Computed values

r²SCAN+rVV10 gives the reaction O-H* + MoCl5 → O-MoCl4* + HCl at a full inhibitor layer of butanoic acid (bound by nPrCOOH + OH* → C4H7O2* + H2O; 3.4 per nm²), less one molecule per cell, on amorphous SiO2 surface with an OH density of 4.1 nm⁻² (slab cell with a surface area of 1.45 nm²) (remark: an unconfirmed saddle; one patch of a glass that a learned potential made; the slab has a lower form) a reacting H–Cl bond distance at the saddle point of 1.31 Å, a reacting Mo–O bond distance at the saddle point of 2.00 Å, a transition-state O···H separation, minimum of 3 reacting pairs of 0.98 Å, a largest of 3 reacting O–H interatomic distances at the saddle point of 2.01 Å and a reacting Mo–Cl bond distance at the saddle point of 2.73 Å.
HSE06 ΔSCF predicts that a Hf atom (bonded to 6 O at 1.91 to 2.27 Å; 2.2 Å into the amorphous HfO2 from the interface) in a stack of amorphous Al2O3 with an amorphous HfO2 overlayer (remark: atoms' shifts narrowly missed their lab check; one small model of the interface; the frozen core made Hf's shifts 21% too large in test molecules) has a Hf 4f XPS peak shift towards higher binding energy from the average position inside the amorphous HfO2 of -0.05 eV.
RPBE on r²SCAN+rVV10 geometries gives Co single atom + V_Te(top) in free-standing 1H-MoTe2 monolayer (remark: not checked against measurements; assumes that the spin changes freely) a ΔE‡ for downward passage through the sheet, relative to the landing site on the upper face of 2.69 eV and a through-layer migration barrier for an atom landing on the lower face, relative to its landing site of 0.12 eV.
HSE06 gives an arsenic-on-boron antisite in cubic boron arsenide (minimum-energy configuration at every charge state) (remark: not checked against measurements) a change in defect formation energy at -1.5% volumetric strain under hydrostatic deformation, charge state 0 of 245 meV, a change in defect formation energy at +1.5% volumetric strain under hydrostatic deformation, charge state 0 of -240 meV, a change in defect formation energy at -2% biaxial strain in the (001) plane for charge state 0 of 456 meV, a change in defect formation energy at +2% biaxial strain in the (001) plane for charge state 0 of -530 meV, a strain-induced shift in formation energy for charge state q = 0, uniaxial stress along [110], ε = -1% of 99 meV and a strain-induced shift in formation energy for charge state q = 0, uniaxial stress along [110], ε = +1% of -156 meV.
HSE06 predicts that a substitutional germanium impurity paired with a hydrogen interstitial defect in silicon (charge 0, spin 1/2, about C3v symmetry, nucleus: Si with 1 H at 1.58 Å and 3 Si at 2.32 Å, 3.29 Å from the atom with the most spin) (remark: this charge is never the stable one; probably depends on the cell's size; the isotropic part lacks core polarization) has a ²⁹Si HFC A_xx (principal value of smallest magnitude) of -71.6 MHz, a ²⁹Si hyperfine parameter A_2 (principal values ordered by magnitude) of -71.6 MHz and a ²⁹Si HF tensor principal value A_ii (largest in magnitude) of -128 MHz.
RPBE//rev-vdW-DF2 predicts that cyclo-C(CHCH3)CHCH(O)CHCHCH_ads at the Mo(111) surface (remark: the same calculation in rev-vdW-DF2 missed its lab check) has a reaction energy to form it from the gases CH4, H2O and H2 of 8.73 eV.
scalar-relativistic CCSD(T) predicts that an isolated pair of neutral Se and Rh atoms (lowest electronic state found, spin-unrestricted) (remark: unlike r2SCAN's) has a N↑ − N↓ at 1.4 Å separation of 1.
ωB97M-V/SMD//B3LYP-D4 with 12 explicit outer waters gives the aqueous half-reaction [Co(OH)4(H2O)2]⁻ + H⁺ + e⁻ ⇌ [Co(OH)3(H2O)2]⁻ + H2O (remark: the method's mean absolute error on like measurements is 0.19 V) a standard reduction potential E° versus the standard hydrogen electrode of 1.38 V.
PBE0-D3(BJ) gives the gas-phase reaction CoCp(CO)2 + NH3 → Co(NH2)(CO)2 + CpH (remark: not checked against measurements; a ground state's spin is unsure) a reaction enthalpy ΔH_r at T = 298 K of 176.1 kJ/mol and a reaction entropy ΔS_r (298 K, 1 bar) of 66 J/(mol K).
ωB97X-D3(BJ) predicts that gaseous ZrCl3 (name: zirconium trichloride) has a ZPVE of 0.091 eV.
r²SCAN+rVV10 gives the reaction O-H* + GaMe3 → O-GaMe2* + CH4 (GaMe3 = trimethylgallium) at a full inhibitor layer of (dimethylamino)trimethylsilane (bound by SiMe3(NMe2) + H* → SiC3H9* + C2H7N; 2.7 per nm²) on amorphous Al2O3 with 7.2 OH per nm² (1.11 nm² cell) (remark: not checked against measurements; one patch of a glass that a learned potential made; the slab has a lower form) an apparent activation energy relative to the separated reactants of 0.31 eV, a transition-state energy relative to the adsorbed state of 0.92 eV, a change in transition-state energy on inhibition, inhibited minus uninhibited, most favourable site on each surface of 1.21 eV, a reaction energy with the products still adsorbed, referenced to the separated reactants of -1.51 eV and a ΔE, separated reactants → separated products of -1.34 eV.
CCSD(T)//ωB97X-D3(BJ) gives e + CHClI → H + CClI+ + 2e (dissociative ionization, gas phase) (remark: not checked against measurements) a thermodynamic energy threshold E_thr at 0 K of 12.32 eV.
RPBE predicts that the Nb adatom on Al-terminated D022 Al3Nb(110) (ideal cut, lowest-energy termination) (remark: the same calculation in r2SCAN missed its lab check on pure metals' adatoms; its lowest form is Nb on Al's site plus Al adatom; uses lower magnetic states in which it wasn't relaxed) has a hopping barrier along [-110] of 1.02 eV, a total activation energy of diffusion (E_form + E_mig) in the [-110] direction, stoichiometric crystal at 300 °C of 2.96 eV, a diffusion barrier along [-110] measured from the lowest-energy metastable state on the pathway of 0.57 eV, an activation energy for migration across [-110] of 1.43 eV, an Arrhenius activation energy for diffusion (formation + migration) at right angles to [-110], stoichiometric material at 300 °C of 3.37 eV and a hopping barrier across [-110] measured from the deepest metastable state on the hop path of 0.98 eV.
ωB97M-V//ωB97X-D3(BJ) gives the gas-phase dissociative electron attachment e⁻ + AsMe2(NHMe) → AsMe2 + NHMe⁻ (remark: not checked against measurements) a thermodynamic energy threshold E_thr at 0 K of 2.26 eV.
r²SCAN+rVV10 predicts that the reaction Al-O + H2O → Al-OH + H-O of one molecule with one Al-O bond in amorphous-phase Al2SiO5 (attack at Al 4-fold coordinated by O, leaving O 2-fold coordinated by Al with a 126° bond angle, one 1.7 Å bond chosen for low TS and product energies) (remark: barely checked against measurements; a learned potential made the glass; other bonds change too; probably about 0.2 eV too low, to judge by coupled cluster on molecules; the search is unsure in glasses with a metal; the attacked bond doesn't fully break) has a transition state energy E_TS (referenced to the free gas and pristine glass) of -1.18 eV.
HSE06 on r²SCAN geometries predicts that an O atom (bonded to 3 In and 1 Zn; 3.43 Å from the defect) at an O vacancy holding one H (charge +1; as H on metal; the missing O was bonded to 1 Ga and 2 Zn; nearest metals Ga at 1.9 Å, Zn at 2.0 Å, Zn at 2.3 Å, In at 3.0 Å and Ga at 3.4 Å) in amorphous indium gallium zinc oxide with an atomic ratio of In:Ga:Zn = 5:1:3 (remark: such values missed their lab check; a learned potential made the glass) has a ¹⁷O QCC (C_Q) of 2.60 MHz.